{"compound": "α-cristobalite SiO2(101) with a single-silanol density of 4.9 nm⁻²", "system": "band of the antisymmetric deformation of CH3 bonded to N (mixed with the umbrella of CH3 bonded to N; 8 modes per cell) at the reacting site after the step O-H* + SiMe2(NMe2)2 → O-SiMe(NMe2)2* + CH4, 1.6 nm² supercell", "method": "PBEsol", "remark": "not checked against measurements; the product may have lower forms", "IR intensity per cell with the field normal to the surface [km/mol]": 26}
{"compound": "clean Cu(111)", "system": "reaction Mo(NtBu)2(NMe2)2 → C12H29MoN4* + H* (by C-H scission; Mo(NtBu)2(NMe2)2 = bis(tert-butylimido)bis(dimethylamido)molybdenum), 1.48 nm² surface unit cell", "method": "r2SCAN+rVV10", "remark": "not checked against measurements", "energy of the adsorbed products relative to the separated reactants, with surface annealing [eV]": -1.39}
{"compound": "oxygen vacancy near the a-Al2O3/a-SiO2 interface", "system": "1.2 Å into the amorphous Al2O3 from interface 1, total charge 0, reaction: the O vacancy + H2 → 2 H on its cations", "method": "r2SCAN+rVV10", "remark": "one path at one site in one model; not checked against measurements", "energy change from the isolated neutral site and gaseous H2 to the initial state [eV]": 1.17, "TS energy referenced to the separated reactants, neutral site and gas-phase H2 [eV]": 1.42, "FS energy referenced to the separated reactants, neutral site and gas-phase H2 [eV]": -1.27}
{"compound": "N on O's site in amorphous In-Ga oxide (In:Ga = 2:1)", "system": "at an O site originally bonded to Ga at 1.83 Å, In at 2.11 Å, In at 2.19 Å, Fermi level at the conduction band minimum, against ½N2 and ½O2", "method": "DD-PBE0", "remark": "a learned potential made the glass; not checked against measurements, and a related check on crystals missed; a single hole may be bound too weakly; one site in one model", "E_f (q = 0) [eV]": 4.63}
{"compound": "aqueous [TeO2(OH)2]²⁻", "system": "seesaw, singlet", "method": "B3LYP-D4/C-PCM with no outer waters", "harmonic wavenumber of the highest-frequency mode [cm^-1]": 3764}
{"compound": "wurtzite GaN", "space_group": "P63mc", "system": "Mo on Ga's site, charge +1, 2 unpaired electrons", "method": "HSE06", "remark": "from a small supercell, whose images affect the defect strongly", "separation between the molybdenum atom and each of its 3 nearest nitrogen atoms [Å]": 1.97, "force constant k of the Mo–N stretch (3 nearest N atoms) [eV/Å²]": 12.1, "Mo–N distance (4th nearest N atom) [Å]": 2.02, "Mo–N stretching force constant for the 4th nearest N atom [eV/Å²]": 10.2}
{"compound": "ZrSi2", "space_group": "Cmcm", "system": "Ge_Zr", "method": "RPBE", "remark": "not checked against measurements", "E_f − E_f,min for Ge sites, Zr-rich limit bounded by zero native defect formation energy [eV]": 4.46, "E_f − E_f,min for Ge sites, Si-rich limit bounded by zero native defect formation energy [eV]": 0.03, "defect formation energy relative to the lowest-energy Ge site, with chemical potentials halfway between their extremes [eV]": 2.25}
{"compound": "gas-phase reaction SiF3N(CH3)2 → CH3NCH2 + SiHF3", "method": "CCSD(T)//PBE0-D3(BJ)", "remark": "the same calculation in ωB97M-V missed its lab check on main-group barriers", "one-step enthalpy of activation, 298 K [kJ mol⁻¹]": 335.4}
{"compound": "amorphous In2O3", "system": "metal atom (of those within 4 Å) whose 1s level changes most at an O vacancy (charge +2)", "method": "LAK ΔSCF on r2SCAN geometries", "remark": "not checked against measurements; a learned potential made the glass; some sites aren't minima in HSE06; some sites include a lasting rearrangement of the glass", "1σ spread of the In 3d core-level binding-energy shift over 16 sites where that atom is In [eV]": 0.27}
{"compound": "HfO2", "space_group": "Pca21", "system": "F_O, charge 0, spin 1/2, on the O site with 3 Hf at a mean 2.10 Å, about C1 symmetry, nucleus: O with 3 Hf at 2.03 to 2.17 Å, 2.17 Å from the atom with the most spin", "method": "PBEsol on HSE06 geometries", "remark": "this charge is never the stable one; the electron may be partly the host's own", "Fermi contact hyperfine coupling a_iso of ¹⁷O [MHz]": -10.1, "¹⁷O axial hyperfine parameter b with A∥ = a + 2b [MHz]": -4.78, "C_Q(¹⁷O) [MHz]": 1.60, "Voronoi atomic spin population ρ [electrons]": 0.064}
{"compound": "the gas-phase reaction GaMe2(NHMe) → GaHMe2 + HN=CH2", "method": "transition-state theory on CCSD(T)//PBE0-D3(BJ)", "remark": "not checked against measurements", "lg(k∞/s⁻¹) at T = 200 °C": -5.8, "lg(k∞/s⁻¹) at T = 300 °C": -2.5, "lg(k∞/s⁻¹) at T = 400 °C": -0.2}
{"compound": "CH3N(C)CH* fragmentation step giving CH3NC* + CH* on an Ru(0001) slab", "method": "harmonic transition-state theory on r2SCAN+rVV10//rev-vdW-DF2", "remark": "the same calculation in rev-vdW-DF2 missed its lab check on barriers", "200 °C forward rate constant, log10(k/s⁻¹)": 8.9, "300 °C forward rate constant, log10(k/s⁻¹)": 9.7, "400 °C forward rate constant, log10(k/s⁻¹)": 10.2, "log10 of the site-normalized backward rate constant in s⁻¹ at unit coverages, 300 °C": 1.2}